Calculated properties

formula & theory & remark & log10 of the backward rate constant in s⁻¹ (300 °C, per site at unit coverages) \\
\hline
the reaction CNH2* → CNH* + H* on Si/Ti-terminated Ti5Si3(0001) & harmonic transition-state theory on r²SCAN+rVV10//rev-vdW-DF2 & the same calculation in rev-vdW-DF2 missed its lab check on barriers; run without spin, with rev-vdW-DF2's change with spin added; the program warned about an electronic state; an adsorbed atom has sunk below the surface; the barrier may be too low, as DFT didn't follow the whole path & -9.5 \\